In4AlPAs4 (R3m), (11-20) surface, 4.3 Å film by PBE → γ_surf 0.4 J/m2
beta-brass (CuZn) (Pm-3m), (110) slab, 12.4 Å film by PBE → D(E) averaged from about 0.2 eV below to about 0.2 eV above E_F 0.281 states/eV per atom